{"compound": "Sn2FeNbO6", "space_group": "Amm2, no. 38", "method": "DFT (PBE)", "enthalpy of formation [eV atom⁻¹]": -1.70}
{"compound": "ordered InP0.5As0.5", "space_group": "C2, no. 5", "method": "PBE+rVV10L", "remark": "doubtful: it includes the strain energy of another functional's geometry", "enthalpy of formation [eV atom⁻¹]": -0.19}
{"compound": "cobalt monoaluminide (CoAl)", "space_group": "R-3m, no. 166", "system": "spins ferromagnetic", "method": "DFT (LDA)", "remark": "doubtful: it includes the strain energy of another functional's geometry", "enthalpy of formation [eV atom⁻¹]": -0.27, "experimental value": "CoAl (CsCl type, Pm-3m): formation enthalpy -26.4 kcal/mol"}
{"compound": "CuZnAlSb2", "space_group": "Pmmm, no. 47", "method": "DFT (PBE)", "enthalpy of formation [eV atom⁻¹]": 0.23}
{"compound": "Sn2Re2S7Se", "space_group": "P3m1, no. 156", "method": "SCAN", "remark": "doubtful: it includes the strain energy of another functional's geometry", "enthalpy of formation [eV atom⁻¹]": -0.13}
{"compound": "MnNiSe2", "space_group": "R3m, no. 160", "method": "rev-vdW-DF2", "enthalpy of formation [eV atom⁻¹]": -0.31}
{"compound": "BaV4O8", "space_group": "C2/m", "method": "PBE+U", "enthalpy of formation [eV atom⁻¹]": -2.64}
{"compound": "In2Ga2Sb3As", "space_group": "Pmm2", "method": "PET-MAD-S 1.6 (machine-learned potential)", "enthalpy of formation [eV atom⁻¹]": -0.25}